InGaY2N4 (R3m) by HSE06 => theoretical direct band gap 1.723 eV
BiAs3S6 (P2_1/m) by r2SCAN+D3(BJ) => hole effective mass (harmonic mean over directions) 0.800 m0